Simulation summary

| Crystal | Space group | System | Theory | Remark | Result |
|---|---|---|---|---|---|
| zinc-blende GaP | F-43m | Tc on Ga's site, charge -1, spin 1/2, about C3v symmetry, nucleus: P with 4 Ga at 2.35 to 2.36 Å, 5.88 Å from the atom with the most spin, mean of 3 alike | PBEsol on HSE06 geometries | - | Voronoi atomic spin population ρ 0.011 electrons |
| germanium | - | substitutional cobalt atom, at the measured lattice, charge 0, spin 1/2, about C3v symmetry, nucleus: Co with 4 Ge at 2.35 to 2.38 Å, part of the defect and with the most spin | r2SCAN on HSE06 geometries | may be spin-contaminated | Voronoi atomic spin population ρ 1.671 electrons |
| monoclinic HfO2 | P21/c | Ta on Hf's site next to interstitial N, charge -3, spin 1/2, about C1 symmetry, nucleus: Hf with 7 O at 2.06 to 2.20 Å, 3.38 Å from the atom with the most spin | DD-PBE0 on HSE06 geometries | - | Voronoi atomic spin population ρ 0.013 electrons |
| zinc-blende InP | F-43m | O on P's site next to O on P's site, charge +1, spin 1/2, about Cs symmetry, nucleus: In with 1 O at 2.43 Å and 2 P at 2.62 Å, with the most spin | hybrid DFT (HSE06) | this charge is never the stable one | Voronoi atomic spin population ρ 0.346 electrons; net s-electron spin within the atom's projector augmented-wave sphere 0.164 electrons; p contribution to the site's PAW-sphere spin magnetisation 0.128 electrons |
| tetragonal rutile tin dioxide | - | defect pair of nitrogen incorporated on the oxygen sublattice and nitrogen incorporated on the oxygen sublattice, charge 0, spin 1, about C2h symmetry, nucleus: Sn with 6 O at 2.06 to 2.07 Å, 3.79 Å from the atom with the most spin, mean of 4 alike | hybrid DFT (HSE06) | - | Voronoi atomic spin population ρ 0.000 electrons |
| hafnium silicate | I41/amd, no. 141 | tin incorporated on the hafnium sublattice, charge +1, spin 1/2, about C1 symmetry, nucleus: Hf with 8 O at 2.05 to 2.28 Å, 2.12 Å from the atom with the most spin | DD-PBE0 on HSE06 geometries | - | Voronoi atomic spin population ρ -0.013 electrons |
| α-quartz silica | P3221, no. 154 | defect pair of sulfur incorporated on the oxygen sublattice and tin incorporated on the silicon sublattice, charge +3, spin 1/2, about C1 symmetry, nucleus: Si with 4 O at 1.57 to 1.75 Å, 2.95 Å from the atom with the most spin | r2SCAN on HSE06 geometries | - | Voronoi atomic spin population ρ 0.002 electrons |
| 4H-SiC | P63mc | O on C's site next to Ti on Si's site, 4H polytype, charge -1, spin 1/2, on the hexagonal site of C and the quasi-cubic site of Si, about Cs symmetry, nucleus: Si with 4 C at 1.85 to 1.89 Å, 2.93 Å from the atom with the most spin, mean of 2 alike | DD-PBE0 on HSE06 geometries | - | Voronoi atomic spin population ρ 0.015 electrons |